rhombohedral SnSb₂Te₄ (R3̄m) | HSE06+D3 | net moment 0.00 μB/atom
cubic caesium aluminate (CsAlO₂) (Fd3̄m) | r²SCAN0 | net moment 0.00 μB/atom
tetragonal SmMnSi (P4/nmm) | r²SCAN+rVV10 (remark: 4f moments left out) | net moment 0.00 μB/atom
InSnSe (R-3m) | r²SCAN+rVV10 | net moment 0.00 μB/atom
Ga7Te10 (R32) | r²SCAN+rVV10 | net moment 0.00 μB/atom
PaRu2Ga (P4/mmm) | r2SCAN | net moment 0.00 μB/atom
monoclinic Tc₂PdPt₈ (C2/m) | r2SCAN | net moment 0.00 μB/atom
tetragonal SrRhBe (P4/nmm) | vdW-DF3-opt2 | net moment 0.00 μB/atom
monoclinic NbV₂C (C2/m) | r2SCAN | net moment 0.00 μB/atom
orthorhombic HfRh₂ (Cmmm) | r2SCAN | net moment 0.00 μB/atom
trigonal ordered YMg₀.₅Zn₁.₅ (P3̄m1) | r2SCAN | net moment 0.00 μB/atom
monoclinic potassium tetrafluoropalladate(II) (K₂PdF₄) (C2/m) | rev-vdW-DF2 | net moment 0.00 μB/atom
cubic CoRu₃ (Pm3̄m) | r2SCAN | net moment 0.00 μB/atom
tetragonal YCu₂Si₂ (I4/mmm) | r2SCAN | net moment 0.00 μB/atom
orthorhombic ordered ZnTe₀.₇₅S₀.₂₅ (Pmn2₁) | r2SCAN | net moment 0.00 μB/atom
orthorhombic Zr₂Ni₂Pd (Immm) | r2SCAN | net moment 0.00 μB/atom